monoclinic CuCdAlTe₃ [Cm]; HSE06 hybrid DFT; volume 30 Å³ per atom
tetragonal NaNbWO₆ [P-42₁m], +1% biaxial strain in (001), no Poisson relaxation; HSE06 hybrid DFT; calculated smallest direct gap 3.896 eV; energy relative to the unstrained cell 2.305 meV/atom; mean in-plane stress, positive in tension 3.331 GPa
Co4In3Sn3 [P2/c]; HSE06 hybrid DFT; formation energy 0.2 eV per atom
CoPd3 [R-3m], at 5 GPa; DFT (PBEsol); volume 13 Å³ per atom
rhombohedral Cs₃MoO₃H₃ [R3], uniaxial ε_[1-100] = +2%, ε⊥ = 0; HSE06+BSE; binding energy of the lowest direct exciton 1.801 eV; energy of the lowest bright exciton 2.727 eV
rhombohedral CsCuF₆ [R-3], (10-10) in-plane biaxial strain of +0.5%; r2SCAN meta-GGA; calculated smallest direct gap 1.357 eV
monoclinic C₁₄H₂₀CuF₁₂N₂O₂ [P2/c]; BEEF-vdW; net magnetic moment 0.0 μB per atom
LaCuNiGe2 [I-4m2]; DFT (PBEsol); volume 17 Å³ per atom